Simulation summary

| compound | space group | system | functional | result |
|---|---|---|---|---|
| trigonal IrLa₆Te₂ | P31m, #157 | P_Te center, on 1 of 6 sublattice sites | rev-vdW-DF2 | density of states within about 0.4 eV of the Fermi energy 0.995 states/eV per atom |
| tetragonal CuNiZr₄ | P4/mcc, #124 | Cu_Zr[0] center, 24-atom simulation cell | DFT-PBEsol | density of states within about 0.4 eV of the Fermi energy 1.107 states/eV per atom |
| tetragonal RuZr₂Ge₂ | P4/mbm, #127 | Ruᵢ[0] center, 30-atom simulation cell | DFT-r2SCAN | density of states within about 0.4 eV of the Fermi energy 0.415 states/eV per atom |
| tetragonal PtCo₈ | I4/mmm, #139 | Hᵢ[0] center, 27-atom simulation cell | DFT-PBEsol | density of states within about 0.4 eV of the Fermi energy 1.064 states/eV per atom; spin polarization around the Fermi energy -57.19 %; total spin magnetic moment of the cell 40.49 Bohr magnetons; maximum site-projected spin moment 1.749 Bohr magnetons |
| hexagonal TiS | P6̄m2, #187 | W_Ti center, on 1 of 18 sublattice sites | rev-vdW-DF2 | density of states within about 0.4 eV of the Fermi energy 0.385 states/eV per atom |
| cubic GaCuZr | F4̄3m, #216 | - | r2SCAN+SOC | density of states within about 0.4 eV of the Fermi energy 0.181 states/eV per atom |
| beta-WB | - | - | SOGGA | density of states within about 0.4 eV of the Fermi energy 0.375 states/eV per atom |
| hexagonal Mo₃TaS₆Se₂ | P6̄m2, #187 | Cl_S center (site 3 of 3), on 1 of 18 sublattice sites | DFT (LDA) | density of states within about 0.4 eV of the Fermi energy 0.384 states/eV per atom |
| triclinic CrW₂TaN₄ | P1, #1 | V_W[0] center (site 1 of 2), 32-atom simulation cell | DFT-PBEsol | density of states within about 0.4 eV of the Fermi energy 0.417 states/eV per atom; spin polarization around the Fermi energy 7.12 %; total spin magnetic moment of the cell 0.651 Bohr magnetons; maximum site-projected spin moment 1.638 Bohr magnetons |
| hexagonal Zr₂BTe | P6₃/mmc, #194 | - | r2SCAN+SOC | density of states within about 0.4 eV of the Fermi energy 0.417 states/eV per atom |
| monoclinic NiCu₃AgCa | Cm, #8 | - | DFT-PBEsol | density of states within about 0.4 eV of the Fermi energy 0.365 states/eV per atom; shear modulus (VRH average) 51.66 GPa; Young's modulus E in the Hill approximation 134.6 GPa; enthalpy of mixing ΔH_mix from the F4̄3m end members CaAgCu₄ and CaAgNi₄ -16.44 meV atom⁻¹; Poisson's ratio (Hill) 0.303; v_L (polycrystal) 4.872 km s⁻¹ |
| IrSn2 | Fm-3m | Zr substituting for Ir, 1 in 8 | HSEsol | density of states within about 0.4 eV of the Fermi energy 0.313 states/eV per atom |